r²SCAN+rVV10 predicts that Cl2 Pd1 Se6 [P2_1/c] has a formation energy of -0.27 eV/atom.
r²SCAN gives Co6 H1 [R-3m] a theoretical density of 8.84 g cm⁻³, a cohesive energy of the solid of 4.34 eV/atom and a DOS at EF of 0.753 per eV per atom.
r²SCAN predicts that B14 Fe2 V3 [R-3m] has a formation energy of -0.35 eV/atom.
r²SCAN+rVV10 predicts that Li2CaSnS4 [I-42m] has a computed band-gap energy of 2.91 eV.